{"compound": "Si(111)–SiO2 interface model 2", "system": "mean line of the regular Si atoms inside the Si in a stack", "method": "PBEsol on HSE06 geometries", "remark": "one small model of the interface; the frozen core made Si's shifts 12% too large in test molecules", "standard deviation over atoms of the initial-state Si 2p shift [eV]": 0.06}